At the vdW-DF-cx level, a neutral Zr vacancy (site 2 of 3) in Zr3TiAs4 [P3m1] (32-atom cell, from the pure elements) (remark: doubtful: it includes the strain energy of another functional's geometry) shows an E_f of 3.0 eV. At the DFT-PBEsol level, a neutral O-site vacancy (3-fold site) in KRbI2O6 [No. 6] (30-atom supercell, referenced to the pure elements) (remark: doubtful: two programs disagree under PBEsol) shows an E_f of 1.7 eV. According to vdW-DF2, neutral interstitial B in Zn5Au2Ir [No. 12] (32-atom supercell, referenced to the pure elements) (remark: doubtful: it includes the strain energy of another functional's geometry) has an E_f of 2.7 eV. According to BEEF-vdW, a neutral Ga-site vacancy in GaNiTa [No. 216] (24-atom supercell, referenced to the pure elements) (remark: doubtful: it includes the strain energy of another functional's geometry) has an E_f of 4.1 eV.